crystal  case  method  remark  ⁶⁷Zn quadrupolar coupling constant C_Q [MHz]  electric field gradient asymmetry parameter
amorphous InGaZnO4 quenched at 3 K/ps  Zn atom (bonded to 5 O at 1.98 to 2.25 Å), defect-free, quenched sample 7  DFT (r2SCAN)  such values missed their lab check; a learned potential made the glass  14.2  0.43